1. zeta′-Au5Sn, tin-site indium, sublattice concentration 1/4: DFT (PBE) (remark: doubtful) substitution energy -0.13 eV
2. CsCl-type ScAl, scandium-site nickel, sublattice concentration 1/16: PET-OMat-S (machine-learned potential) substitution energy 0.58 eV
3. InLiO (space group Cmmm, No. 65), indium-site magnesium, (110) biaxial strain ε∥ = -0.8% (ordered-cell indexing), 1 of 8 sublattice sites: DFT (PBEsol) substitution energy -1.17 eV
4. cubic trisilicon tetranitride, silicon-site boron (6-fold site), sublattice concentration 1/12: DFT (PBE) substitution energy 3.58 eV
5. YCuAs2 (space group P4/nmm), Sn substituting for As (4-fold site), 1 in 16: PET-MAD-S 1.6 (machine-learned potential) substitution energy 1.78 eV
6. CoCuGa3 (space group P3m1, No. 156), cobalt-site iridium, sublattice concentration 1/6: DFT (PBEsol) (remark: doubtful: it includes the strain energy of another functional's geometry) substitution energy -0.25 eV
7. caesium silver antimony chloride (space group I4/mmm, No. 139), chlorine-site sulfur, sublattice concentration 1/18: PET-OMat-S+D3(BJ) (machine-learned potential) substitution energy 2.00 eV
8. ordered TaAs0.75P0.25 (space group C2, No. 5), arsenic-site silicon (site 2 of 2), sublattice concentration 1/12: DFT (PBEsol) (remark: doubtful: it includes the strain energy of another functional's geometry) substitution energy 0.66 eV
9. ordered Sn0.5Ge0.5 (space group R-3m, No. 166), tin-site indium, sublattice concentration 1/14: DFT (PBEsol) substitution energy 0.28 eV
10. Mg5ZnO6 (space group C2/m, No. 12), oxygen-site nitrogen (next to 4 Mg and 2 Zn), sublattice concentration 1/12: r2SCAN meta-GGA substitution energy 5.54 eV
11. GeSi4C (space group P3m1), Sb substituting for Ge, 1 in 4: DFT (PBEsol) substitution energy 0.63 eV
12. CuAlTe2 (space group R-3m), Pb substituting for Cu, 1 in 7: MACE-MPA-0 (machine-learned potential) substitution energy 0.00 eV
13. Ga6AsN5 (space group P31m, No. 157), gallium-site germanium (site 2 of 3), sublattice concentration 1/18: DFT-LDA (remark: doubtful: it includes the strain energy of another functional's geometry) substitution energy 1.83 eV
14. Sn3S2Se4 (space group P-3m1, No. 164), selenium-site iodine (site 1 of 2), sublattice concentration 1/16: PET-OMAD-S+D3(BJ) (machine-learned potential) (remark: doubtful: it relaxed to a cell whose proportions differ from the given one's by over 8%) substitution energy -0.60 eV
15. ZnMn2Se4 (space group I41/amd, No. 141), zinc-site copper, sublattice concentration 1/4: MACE-MPA-0 (machine-learned potential) substitution energy 0.57 eV
16. fcc lanthanum metal (space group Fm-3m, No. 225), substitutional lithium atom, sublattice concentration 1/27: WC (remark: doubtful: it includes the strain energy of another functional's geometry) substitution energy 0.49 eV
17. ordered Mg0.5Zn0.5Se (space group R3m, No. 160), zinc-site aluminum, sublattice concentration 1/7: r2SCAN meta-GGA substitution energy 1.20 eV
18. In2SeS (space group R3m), Sb substituting for S (site 1 of 2), 1 in 8: optB86b-vdW (remark: doubtful: it includes the strain energy of another functional's geometry) substitution energy 2.15 eV
19. Hf3O (space group R-3c), F substituting for O, 1 in 8: DFT (PBE) substitution energy 2.21 eV
20. ordered Al0.5Ga0.5P (space group P-4m2, No. 115), aluminum-site cadmium, sublattice concentration 1/8: DFT (PBEsol) (remark: doubtful: it includes the strain energy of another functional's geometry) substitution energy 1.89 eV
21. LiMg2Ga (space group Fm-3m, No. 225), lithium-site silver, sublattice concentration 1/8: r²SCAN+rVV10 (remark: doubtful: it includes the strain energy of another functional's geometry) substitution energy 0.29 eV
22. BiSb3Te6 (space group Cm, No. 8), antimony-site scandium (site 2 of 3), sublattice concentration 1/9: PBE+D3(BJ) substitution energy -2.59 eV
23. LaAlO3 (space group Imma), Sn substituting for Al, 1 in 8: optB86b-vdW (remark: doubtful: it includes the strain energy of another functional's geometry) substitution energy 7.51 eV
24. TiSiC2 (space group P3m1), N substituting for C (site 6 of 6), 1 in 18: DFT (PBEsol) substitution energy -2.74 eV